compound & space group & system & functional & remark & result & experiment \\
\hline
monoclinic Sm$_2$(CN$_2$)$_3$ & C2/m & - & DFT-HSE06 & 4f levels left out & computed electronic band gap 3.6 eV & - \\
orthorhombic YCu$_6$In$_6$ & Immm & - & r²SCAN with the coupling to phonons & - & linear specific heat coefficient γ$_{el}$ (r2SCAN, incl. any SOC correction) 8.13 mJ/(mol K²) & - \\
BiAl2S4 & P4/nnc, tetragonal & - & DD-RSH-CAM with spin-orbit coupling & - & computed electronic band gap 2.9 eV & - \\
spinel zinc thioaluminate & - & - & DFT-r2SCAN & - & computed electronic band gap 2.9 eV & band gap = 3.42 eV (spinel) \\
Mg4MnTe4Se & I-4 & - & DFT-HSE06 & - & computed E$_g$^dir 3.20 eV & - \\
orthorhombic LiSr$_3$Al & Cmcm & - & r²SCAN+rVV10 & - & enthalpy of formation -0.1 eV/atom & - \\
orthorhombic BiScS$_3$ & Pnma & temperature: 600, bands: hse06, carriers: holes, doping: 19 & AMSET without the carriers' screening of phonons (r²SCAN's bands fitted to HSE06's, with spin-orbit coupling) & - & p-type Seebeck coefficient S (10¹⁹ cm⁻³, 600 K, AMSET) 441 uV/K; AMSET-calculated p-type power factor maximized over carrier concentration at 600 K 4.2 μW/(cm K²); AMSET best-axis power factor S²σ at optimal hole doping at 600 K 6.3 μW/(cm K²); best-to-worst-axis S²σ ratio at 600 K from AMSET, at the hole concentration that maximises the best-axis S²σ 3.0; figure of merit zT at 600 K and optimal hole doping, using an assumed value of κ$_l$ 0.23 & - \\
hexagonal Sr$_3$GaN$_3$ & P6$_3$/m & - & DD-r²SCANH with spin-orbit coupling & - & computed electronic band gap 1.8 eV & - \\